Al2Au (Fm-3m), vacancy-mediated Be diffusion, on Al's site, paired with a vacancy of Al / PBEsol on r2SCAN geometries (remark: not checked against measurements) / solute-vacancy binding energy (positive if they attract): 0.01 eV
Ni2Si (Pnma), vacancy-mediated vanadium diffusion, on Ni's site, paired with a vacancy of Ni, axes b < a < c / optB86b-vdW on r2SCAN geometries (remark: not checked against measurements) / solute-vacancy binding energy (positive if they attract): 0.13 eV
Al3Nb (I4/mmm), vacancy-mediated Mo diffusion, starting from Mo on Al's site and a vacancy of Al, whose lowest pair has Mo moved to Nb's site / RPBE on r2SCAN geometries (remark: not checked against measurements; the host rearranges differently round the pair and the lone vacancy) / solute-vacancy binding energy (positive if they attract): 0.90 eV
TiRu (Pm-3m), vacancy-mediated Li diffusion, on Ti's site, paired with a vacancy of Ti / PBEsol on r2SCAN geometries (remark: not checked against measurements; may not be converged with the cell's size) / solute-vacancy binding energy (positive if they attract): -0.54 eV
VN (P-6m2), vacancy-mediated Mn diffusion, on V's site, paired with a vacancy of V / optB86b-vdW on r2SCAN geometries (remark: not checked against measurements) / solute-vacancy binding energy (positive if they attract): -0.08 eV
TaC (Fm-3m), vacancy-mediated Sb diffusion, on C's site, paired with a vacancy of C / optB86b-vdW on r2SCAN geometries (remark: not checked against measurements; may not be converged with the cell's size) / solute-vacancy binding energy (positive if they attract): 0.45 eV
HfC (Fm-3m), vacancy-mediated W diffusion, on Hf's site, paired with a vacancy of Hf / optB86b-vdW on r2SCAN geometries (remark: not checked against measurements) / solute-vacancy binding energy (positive if they attract): 0.65 eV
WSi2 (I4/mmm), vacancy-mediated Nb diffusion, on W's site, paired with a vacancy of W / PBEsol on r2SCAN geometries (remark: not checked against measurements; may not be converged with the cell's size; a structure wasn't relaxed in its final electronic state) / solute-vacancy binding energy (positive if they attract): 0.00 eV
AlNi (Pm-3m), vacancy-mediated Nb diffusion, on Al's site, paired with a vacancy of Al / PBEsol on r2SCAN geometries (remark: not checked against measurements; in the lowest pair an atom of Ni has filled the Al vacancy and left its own site empty) / solute-vacancy binding energy (positive if they attract): 0.34 eV
OsAl (Pm-3m), Ag migration by the vacancy mechanism, on Al's site, paired with a vacancy of Al / r2SCAN (remark: not checked against measurements; in the lowest pair an atom of Os has filled the Al vacancy and left its own site empty) / solute-vacancy binding energy (positive if they attract): 0.63 eV
Al3Ru2 (I4/mmm), vacancy-mediated Cu diffusion, on Al's site, paired with a vacancy of Al / PBEsol on r2SCAN geometries (remark: not checked against measurements) / solute-vacancy binding energy (positive if they attract): 0.00 eV
AlMo3 (Pm-3n), vacancy-mediated Si diffusion, starting from Si on Mo's site and a vacancy of Mo, whose lowest pair has Si moved to Al's site / optB86b-vdW on r2SCAN geometries (remark: not checked against measurements; the host rearranges differently round the pair and the lone vacancy) / solute-vacancy binding energy (positive if they attract): 1.27 eV